DFT results

We ran a collision-limit estimate on ωB97M-V//PBE0-D3(BJ) on the gas-phase reaction SnCl2(NH2)2 → SnCl2(NH2) + NH2 (remark: not checked against measurements) and found that its log10 of an upper bound on the high-pressure rate constant in s⁻¹ at 200 °C is -14.8, its log10 of an upper bound on the high-pressure rate constant in s⁻¹ at 300 °C is -9.0 and its log10 of an upper bound on the high-pressure rate constant in s⁻¹ at 400 °C is -5.0.
When the gas-phase reaction ZnCl2(SMe2) → ZnCl2 + Me2S is calculated with a collision-limit estimate on PBE0-D3(BJ) (remark: not checked against measurements), the log10 of an upper bound on the high-pressure rate constant in s⁻¹ at 200 °C is 8.1, the log10 of an upper bound on the high-pressure rate constant in s⁻¹ at 300 °C is 9.6 and the log10 of an upper bound on the high-pressure rate constant in s⁻¹ at 400 °C is 10.6.
When the gas-phase reaction SnH2(PH3) → SnH2 + PH3 is calculated with a collision-limit estimate on PBE0-D3(BJ) (remark: not checked against measurements), the log10 of an upper bound on the high-pressure rate constant in s⁻¹ at 200 °C is 8.2, the log10 of an upper bound on the high-pressure rate constant in s⁻¹ at 300 °C is 9.6 and the log10 of an upper bound on the high-pressure rate constant in s⁻¹ at 400 °C is 10.5.
We ran a collision-limit estimate on ωB97M(2)//PBE0-D3(BJ) on the gas-phase reaction MgCp2(NH3) → MgCp2 + NH3 (remark: not checked against measurements; at the collision or kT/h limit) and found that its log10 of an upper bound on the high-pressure rate constant in s⁻¹ at 400 °C is 13.1.